DFT results

- Pb2MgSeTe2 [P3m1, trigonal], Ag substituting for Pb (next to 6 Te), site fraction 1/8: PBEsol ΔE_sub 1.19 eV
- ZrGe2O6 [C222, orthorhombic]: PBE electron effective mass 0.83 m0